Simulation summary

formula & case & functional & remark & ionization energy (adiabatic) [eV] \\
\hline
gaseous Mn(CF3)(CO)4 & name: tetracarbonyl(trifluoromethyl)manganese & r²SCAN-D4//ωB97X-D3(BJ) & not checked against measurements; a ground state's spin is unsure & 8.88 \\